Simulation summary

A sheet of Sb2Se3 in Pnma (2 layers) was studied in r2SCAN+rVV10, where its electron affinity (EA) equals 4.2 eV. Measurements on Sb2Se3 (Pnma) find an electron affinity of 4.15 eV. The (110) face of tetragonal Al2PtCo in P4/mmm, #123 (d_slab = 8.5 Å) was studied in DFT-r2SCAN (remark: doubtful: it includes the strain energy of another functional's geometry), where its γ_surf equals 1.7 J/m^2. Within SCAN, a neutral Cu vacancy (site 2 of 2) in Cu3NbSe2S2 in Cmm2 (32-atom cell, from the pure elements) (remark: doubtful: it includes the strain energy of another functional's geometry) is found to have a formation enthalpy of 1.2 eV. The (100) face of orthorhombic ordered Cd0.4Hg0.6Se0.2Te0.8 in Imm2, #44 (d_slab = 4.6 Å) was studied in DFT-PBEsol, where its mean nearest-neighbour distance equals 2.687 Å, its film thickness measured between the outermost atomic centers equals 3.151 Å and its minimum nearest-neighbour distance equals 2.582 Å. Within DFT-PBE, BaHgPb in C2/m is found to have a N(E) within ~0.4 eV of EF of 0.330 states/eV per atom. Neutral Cu in an interstitial position in orthorhombic aluminium phosphide (AlP) in Imm2, #44 (+0.8% biaxial strain in the (110) plane, 32-atom supercell) was studied in DFT-PBE, where its largest atomic shift in the host crystal equals 0.054 Å. The (101) surface of CoNiSi4 in P4/mmm (12.3 Å film) was studied in BLYP, where its work function equals 4.4 eV. A sheet of MgP2SnS6 in C2 (1 layer) was studied in rev-vdW-DF2, where its effective mass of electrons equals 0.71 m0. monoclinic PbSi2CGe2 in Cm, #8 was studied in PET-OMat-S (machine-learned potential), where its ΔEf equals 0.5 eV atom⁻¹. Within DFT-r2SCAN, the (110) face of monoclinic Al5Cu3Ru2 in C2/m, #12 (d_slab = 7.9 Å) (remark: doubtful: it includes the strain energy of another functional's geometry) is found to have a γ_surf of 1.9 J/m^2. The (10-10) face of rhombohedral FeNi in R-3m, #166 (d_slab = 3.6 Å) was studied in DFT-PBEsol, where its work function equals 4.7 eV. Within rVV10, monoclinic MoTaSe4 in Cm, #8 is found to have a N(E) within ~0.4 eV of EF of 0.577 states/eV per atom. The (001) surface of B19 MoIr in Pmma (9.6 Å film) was studied in DFT-PBEsol, where its N(E) within ~0.2 eV of EF equals 0.926 states/eV per atom. Within MACE-MPA-0 (machine-learned potential), Al at the Sn position in monoclinic SnSi5C6 in Cm, #8 (1/4 substitution) is found to have an energy of substitution of -2.3 eV. Within DFT-PBE, orthorhombic ZnVZr in Imma, #74 is found to have a N(E) within ~0.4 eV of EF of 1.141 states/eV per atom. P at the O position (site 1 of 4) in tetragonal SnTi2Sr3O9 in P4/mmm, #123 (1/18 substitution) was studied in PBEsol+U (remark: doubtful: the moment doesn't fit the electron count, so bands are partly filled on this k-mesh), where its total magnetic moment per cell equals 0.875 μB and its largest local magnetic moment (spin contribution) equals 0.645 μB. Within DFT-PBEsol, the (100) face of tetragonal ordered LaGa0.5Al0.5O3 in I4/m, #87 (d_slab = 10.8 Å) is found to have a γ_surf of 1.2 J/m^2. The (010) face of orthorhombic TiHf2CN2 in Imm2, #44 (d_slab = 4.5 Å) was studied in DFT-r2SCAN, where its work function equals 2.4 eV. The (010) surface of Cd4SSe3 in Cm (10.6 Å film) was studied in r2SCAN+D3(BJ)-ATM (remark: doubtful: it includes the strain energy of another functional's geometry), where its γ_surf equals 0.4 J/m^2. Ge at the C position in wurtzite silicon carbide (1/18 substitution) was studied in DFT-r2SCAN, where its energy of substitution equals 4.6 eV. trigonal ordered CdS0.5Se0.5 in P3m1, #156 was studied in DFT (LDA), where its theoretical smallest direct gap equals 0.543 eV. monoclinic zinc metastannate (ZnSnO3) in C2/m, #12 was studied in DFT-PBE, where its theoretical band gap Eg equals 1.6 eV. Experiment gives ZnSnO3 (phase not stated) a band gap of 3.5 eV (1e+20 carriers per cm³). The (001) face of tetragonal WIn2O6 in P4_2/mnm, #136 (d_slab = 14.5 Å) was studied in DFT-HSE06, where its ionization potential (IP) equals 5.6 eV. A (100)-cut slab of hafnium monosilicide (HfSi) (roughly 10 Å in thickness, outermost Hf sites occupied by Zr) was studied in DFT-PBEsol, where its work function equals 2.7 eV.